Calculated properties

Zr2Ga (P63/mmc) by r2SCAN => lowest optical phonon at the zone centre (negative if imaginary) 103.3 cm⁻¹, resistivity from phonons at 300 K (in the basal plane) 87.50 μΩ cm, resistivity from phonons at 300 K (along c) 38.08 μΩ cm, electron-phonon coupling constant λ 0.902, electrons' mean free path at 300 K 2.142 nm
Pd2NiSn4 (R-3m) by PBEsol => lowest optical phonon at the zone centre (negative if imaginary) 68.08 cm⁻¹
CaBiAsO6 (P312), +1% biaxial strain in the (11-20) plane, other dimensions held by r2SCAN => lowest optical phonon at the zone centre (negative if imaginary) 109.3 cm⁻¹, mean electronic relative permittivity 3.971, long-wavelength refractive index (mean over directions) 1.993
CsVTe3 (C2221) by PBEsol => lowest optical phonon at the zone centre (negative if imaginary) 36.23 cm⁻¹
Y2Sc2InN5 (R3m) by PET-OMat-S (machine-learned potential) => lowest optical phonon at the zone centre (negative if imaginary) 81.73 cm⁻¹, mean lattice thermal conductivity at 300 K 6.867 W/(m K), lattice thermal conductivity across the c axis at 300 K 7.577 W/(m K), lattice thermal conductivity along the c axis at 300 K 5.449 W/(m K), mean lattice thermal conductivity at 300 K with a single isotope of each element 6.870 W/(m K)
Rb2PtSe2 (Immm) by HSE06 => lowest optical phonon at the zone centre (negative if imaginary) 50.82 cm⁻¹
Mg2HfO4 (C2/m) by r2SCAN+D3(BJ) => lowest optical phonon at the zone centre (negative if imaginary) 143.9 cm⁻¹, mean electronic relative permittivity 3.202, long-wavelength refractive index (mean over directions) 1.789
NaSrInF6 (P312) by r2SCAN => lowest optical phonon at the zone centre (negative if imaginary) 69.33 cm⁻¹
In3AlAs2Sb2 (P3m1), at p = 6 GPa by MACE-MPA-0+D3(BJ) (machine-learned potential) => lowest optical phonon at the zone centre (negative if imaginary) 11.53 cm⁻¹
2H-MoTe2 (P63/mmc), shear strain of +4.5% between the [1-100] and [0001] directions by LDA => lowest optical phonon at the zone centre (negative if imaginary) 22.10 cm⁻¹
TaNbCSe2 (P3m1) by BEEF-vdW => lowest optical phonon at the zone centre (negative if imaginary) 101.9 cm⁻¹
NbMoSe3Te (P3m1) by rev-vdW-DF2 => lowest optical phonon at the zone centre (negative if imaginary) 21.82 cm⁻¹
SnGeSi6 (Pmm2), shear strain of +4.5% between the [010] and [001] directions by PBEsol => lowest optical phonon at the zone centre (negative if imaginary) 67.98 cm⁻¹
Ba2AuCu (R3m), uniaxial strain ε = -2.4% along [1-100] by PET-OMAD-S (machine-learned potential) => lowest optical phonon at the zone centre (negative if imaginary) 47.21 cm⁻¹
PbSnSSe (P2/m), -1.6% biaxial strain in the (010) plane by PBEsol => lowest optical phonon at the zone centre (negative if imaginary) -40.72 cm⁻¹
In4SeS3 (Cm), +1% biaxial strain in the (100) plane, other dimensions held by rVV10 => lowest optical phonon at the zone centre (negative if imaginary) 42.50 cm⁻¹
YGaTe3 (Cmc21) by HSE06+D3(BJ) => lowest optical phonon at the zone centre (negative if imaginary) 28.02 cm⁻¹
Pt5Zn (P4/mmm) by PBEsol => lowest optical phonon at the zone centre (negative if imaginary) 48.81 cm⁻¹, resistivity from phonons at 300 K (in the basal plane) 12.95 μΩ cm, resistivity from phonons at 300 K (along c) 26.06 μΩ cm, electron-phonon coupling constant λ 0.566, electrons' mean free path at 300 K 5.652 nm
Na2InAlSe4 (I-4), using the Ag2InAlSe4 cell parameters by PET-OMAD-S+D3(BJ) (machine-learned potential) => lowest optical phonon at the zone centre (negative if imaginary) -42.02 cm⁻¹
Ca2GeO4 (Ama2) by PBEsol => lowest optical phonon at the zone centre (negative if imaginary) 58.82 cm⁻¹, mean electronic relative permittivity 3.576, long-wavelength refractive index (mean over directions) 1.891
NaCaYF6 (P3) by HSE06 => lowest optical phonon at the zone centre (negative if imaginary) 81.82 cm⁻¹
Ti2AuZn (I4/mmm) by PET-OMat-S (machine-learned potential) => lowest optical phonon at the zone centre (negative if imaginary) 117.5 cm⁻¹
Be3P2 (P63/mmc) by PBEsol => lowest optical phonon at the zone centre (negative if imaginary) -299.1 cm⁻¹, mean electronic relative permittivity 10.67, long-wavelength refractive index (mean over directions) 3.266, birefringence (extraordinary less ordinary index) 0.389
MnFeGa (I4mm) by PET-OMat-S (machine-learned potential) => lowest optical phonon at the zone centre (negative if imaginary) 197.4 cm⁻¹
InAl4P4Sb (R3m), uniaxial strain ε = +1.5% along [11-20] by PBEsol => lowest optical phonon at the zone centre (negative if imaginary) 38.75 cm⁻¹
AlB3SbAs3 (Pm) by r2SCAN => lowest optical phonon at the zone centre (negative if imaginary) 84.92 cm⁻¹
β-TiCu3, uniaxial strain ε = -1% along [100] by EAM (force field) => lowest optical phonon at the zone centre (negative if imaginary) 76.76 cm⁻¹
Pb2Zn3S3Se2 (R3m), using the Hg2Zn3S3Se2 cell parameters by PBEsol => lowest optical phonon at the zone centre (negative if imaginary) -48.12 cm⁻¹
Ga3BP4 (R3m), uniaxial strain ε = -1% along [0001] by r2SCAN => lowest optical phonon at the zone centre (negative if imaginary) 72.68 cm⁻¹
BeSe (P-3m1) by r2SCAN+D3(BJ) => lowest optical phonon at the zone centre (negative if imaginary) 96.25 cm⁻¹
SrMoAsO6 (P312) by PET-OMat-S (machine-learned potential) => lowest optical phonon at the zone centre (negative if imaginary) 120.4 cm⁻¹
FeSi2 (P4/mmm), uniaxial strain ε = -2% along [001] by r2SCAN => lowest optical phonon at the zone centre (negative if imaginary) 242.1 cm⁻¹